Simulation summary

With rev-vdW-DF2, we obtain for solid Hf2(C8H20N2Si)4 (C8H20N2Si has SMILES CC(C)[N-][Si](C)(C)[N-]C(C)C) (molecular crystal, space group P21/c, 4 formula units per primitive cell, hypothetical packing copied from the Zr analogue) a mean Hf–N bond distance of 2.182 angstrom, a mean bridged Hf-Hf distance of 3.487 angstrom, a shortest H···H contact between neighboring molecules of 2.02 angstrom, a shortest intermolecular carbon–hydrogen contact distance of 2.73 angstrom and a shortest C···C contact between neighboring molecules of 3.50 angstrom.